Calculated properties

With r2SCAN+rVV10, we obtain for the (11-20) surface of Ba3Sn2 (R-3) a work function of 2.21 eV.
With r²SCAN, we obtain for the (2 0 -1) monoclinic Ir32PdIn15B32 surface (C2/m, monoclinic) a surface energy of 1.80 J/m².
With DD-r2SCANH with spin-orbit coupling, we obtain for trigonal SrTiTeO6 (P-31c, trigonal) an excess of the least direct gap over the band gap by DD-r2SCANH of 0.12 eV.
Calculations on orthorhombic SeOF2 (seleninyl difluoride) (Pca2_1, orthorhombic) with DD-r2SCANH with spin-orbit coupling yield a theoretical band gap of 7.65 eV.
With HSEsol, we obtain for orthorhombic ordered GeTe0.25Se0.75 (Pmn2_1, orthorhombic) a theoretical least direct gap of 0.78 eV, a theoretical band gap with spin-orbit coupling of 0.67 eV, a density of 5.80 g/cm³ and an energy above competing phases of 61 meV/atom.
With the study of a defect (r2SCAN, against HSE06's band edges), we obtain for Ni on B's site in SiB3 (Imma) a defect's formation energy in mid-gap, under the growth that favours it of 3.27 eV.
With r²SCAN, we obtain for RbBa2Bi3O9 (P-3m1) a volume of 16.1 Å³ per atom.
Calculations on Fe2CoB2 (P4/mbm) with r²SCAN yield a net magnetic moment of 1.24 μB per atom.
With PBE0, we obtain for orthorhombic ScMoO4 (Pbcn, orthorhombic) a net magnetic moment of 0.00 μB per atom.
With r2SCAN+rVV10, we obtain for triclinic Ba16HfSn7S32 (P1, triclinic) a net magnetic moment of 0.00 μB per atom.
With r²SCAN, we obtain for the (101) surface of CaAl4 (I4/mmm) a work function of 3.25 eV.
Calculations on hexagonal Sm2RuOs3 (P6_3/mmc, hexagonal) with r²SCAN yield a formation energy of -0.25 eV per atom.